| Compound | Space group | Method | Result |
|---|---|---|---|
| BaAcGaTiO6 | F-43m | r2SCANh | net magnetization 0.00 μB/atom |
| rhombohedral tellurium trioxide(10-10) surface | R-3c | DFT-r2SCAN | E_surf 1.43 J/m^2 |